DFT results

optB88-vdW on rev-vdW-DF2 geometries predicts that an ordered monolayer of the thiol C11H24OS (R-SH → RS* + ½ H2, R = 11-hydroxyundecyl) on clean aluminum (111) surface (molecular coverage 4.84 nm⁻², 1 per periodic cell) (remark: not checked against measurements; a thicker slab binds a little more weakly) has an energy change per molecule on reaction of the gas with the uncoated surface (negative if energy is released) of -2.52 eV.

BEEF-vdW on rev-vdW-DF2 geometries gives an ordered monolayer of the phosphonic acid C6H7O3P (R-PO(OH)2 → RPO3H* + H*, R = phenyl, H* on a surface anion) on bare (110)-oriented RuO₂ surface (molecular coverage 3.4 nm⁻², 2 per periodic cell) (remark: not checked against measurements; r2SCAN+rVV10's magnetism here may be an artefact; without spin, though the layer may be magnetic) an energy change per molecule on reaction of the gas with the uncoated surface (negative if energy is released) of -2.66 eV.

rev-vdW-DF2 predicts that an ordered monolayer of the alcohol C10H5F17O (R-OH → RO* + H*, R = 1H,1H,2H,2H-perfluorodecyl, H* on a surface anion) on pristine (110) surface of rutile SnO₂ (molecular coverage 3.11 nm⁻², 2 per periodic cell) (remark: not checked against measurements; sensitive to the slab's thickness) has an energy change per molecule on reaction of the gas with the uncoated surface (negative if energy is released) of -2.30 eV and a reaction energy per unit area relative to the uncoated surface and gas-phase molecules (negative = favorable) of -7.1 eV/nm².

rev-vdW-DF2 predicts that an ordered monolayer of the sulfonic acid C18H38O3S (R-SO3H → RSO3* + H*, R = octadecyl, H* on a surface anion) on bare tetragonal SrTiO3(001), SrO-ended (2.2 molecules per nm², 2 per cell) (remark: not checked against measurements) has an energy change per molecule on reaction of the gas with the uncoated surface (negative if energy is released) of -4.31 eV and a reaction energy per unit area relative to the uncoated surface and gas-phase molecules (negative = favorable) of -9.5 eV/nm².

r2SCAN+rVV10 on rev-vdW-DF2 geometries gives an ordered monolayer of the thiol C11H24OS (R-SH → RS* + ½ H2, R = 11-hydroxyundecyl) on clean tantalum (110) surface (molecular coverage 3.72 nm⁻², 2 per periodic cell) (remark: not checked against measurements) an energy change per molecule on reaction of the gas with the uncoated surface (negative if energy is released) of -4.09 eV and a φ (uncoated substrate) of 5.01 eV.